| Formula | Space group | System | Functional | Remark | Result |
|---|---|---|---|---|---|
| BaO4 | C2/c | - | PBEsol | - | electronic density of states near the Fermi level (within about 0.2 eV) 1.172 states/eV per atom; polycrystalline shear modulus in the Voigt-Reuss-Hill approximation 14.06 GPa; Hill Young's modulus EH 38.84 GPa; isotropic Poisson ratio (VRH) 0.382; longitudinal wave speed cL in a polycrystal 3.882 km/s; shear sound speed (polycrystalline) 1.698 km/s |
| CrGeO4 | I41md | (110) surface, 4.4 Å film | HSEsol | doubtful: this k-mesh is coarse for a metal | electron affinity (EA) 6.16 eV |
| FeCo4PdPt5Cu | #6 | - | EAM (force field) | - | shear sound speed (polycrystalline) 2.005 km/s; Debye temperature derived from elastic moduli 287.0 K |
| Hf2S | P63/mmc | Au substituting for Hf, 1 in 16 | r²SCAN | - | lattice parameter a 3.372 Å; lattice parameter c 11.82 Å; average distance from the dopant site to its 3 nearest neighbors 2.792 Å; atomic volume change ΔΩ/Ω0 0.080 % |
| MgLaIrSi2 | #119 | - | HSE06 | - | electronic density of states near the Fermi level (within about 0.2 eV) 0.291 states/eV per atom |
| Al2Si2O7 | #14 | neutral V_{Al}, pure-element reservoirs, 44-atom supercell | r²SCAN+D4 | doubtful: it includes the strain energy of another functional's geometry | formation enthalpy 13.49 eV |
| ordered Si0.5Ge0.25Sn0.25 (100) | #40 | hydrogen-terminated film, 6.0 Å thick | TPSS | - | electron affinity (EA) 3.41 eV |
| Nb14WFe | #123 | neutral Fe_{Nb} (site 2 of 5), supercell size: 32 atoms | PBEsol | - | electronic density of states near the Fermi level (within about 0.4 eV) 1.034 states/eV per atom |
| stannite Cu2CdSiTe4 (100) | #121 | film thickness 12.2 Å | PBEsol | - | nearest-neighbor distance averaged over all atoms 2.529 Å; film thickness t from the outermost nuclear positions 12.34 Å; closest atom–atom distance 2.411 Å |
| Li3UO4 (100) | #139 | film thickness 6.7 Å | PBEsol+U+SOC | doubtful: it includes the strain energy of another functional's geometry | surface energy σ 0.77 J m⁻² |
| ZrPd4Zn5 | #123 | neutral V_{Pd} (next to 5 Pd, 8 Zn and 1 Zr), supercell size: 40 atoms | r²SCAN | - | mean outward displacement of first-shell atoms from the defect site -0.058 Å; maximum atomic displacement in the host lattice 0.188 Å |
| Y5Ga2Sn | #69 | neutral V_{Y} (14-fold site), supercell size: 32 atoms | r²SCAN | - | electronic density of states near the Fermi level (within about 0.4 eV) 0.797 states/eV per atom |
| Y4ScSb5 (100) | #87 | film thickness 9.6 Å | HSE06 | doubtful: it includes the strain energy of another functional's geometry | surface energy σ 0.80 J m⁻² |
| PtPdCu6 | #123 | neutral V_{Pt}, supercell size: 32 atoms | HISS | - | electronic density of states near the Fermi level (within about 0.4 eV) 0.224 states/eV per atom |
| BeAgVO4 | I-4 | - | PBEsol+DMFT | - | max. long-lived d moment (PM state) 0.000 μ_B; instantaneous d-shell moment (maximum over sites) 1.473 μ_B |
| Ti4CN3 | P2/c | - | MACE-MPA-0 (machine-learned potential) | - | ΔHf -1.59 eV per atom |
| ordered SnSi1.5Ge1.5C | #119 | - | LDA | - | average volume per atom 17.9 Å3/atom |
| Lu2Ge2O7 | C2/m | N substituting for O (site 3 of 3), 1 in 21 | r²SCAN | - | energy of substitution 4.99 eV |
| VPd2Zn | #123 | - | r²SCAN+D3(BJ) | - | electronic density of states near the Fermi level (within about 0.2 eV) 0.583 states/eV per atom; average vF 4.135 10⁵ m/s |
| SrRuFeGe2 (100) | #119 | film thickness 6.1 Å | HSE06 | doubtful: it includes the strain energy of another functional's geometry | surface energy σ 1.19 J m⁻² |
| In6AlSb7 | Imm2 | neutral In vacancy (site 3 of 3), 28-atom cell, from the pure elements | PBEsol | - | formation enthalpy 2.21 eV |
| alpha-bismuth ferrite | - | Zn_{Bi}, 1/6 substitution | PBEsol+DMFT | - | max. long-lived d moment (PM state) 4.685 μ_B; instantaneous d-shell moment (maximum over sites) 4.715 μ_B |
| NiCuSn2 | P-3m1 | Pb substituting for Sn, 1 in 18 | r²SCAN | - | electronic density of states near the Fermi level (within about 0.4 eV) 0.395 states/eV per atom |
| LuPd2Si2 | #139 | - | r²SCAN | - | lattice parameter a 4.076 Å; lattice parameter c 9.936 Å |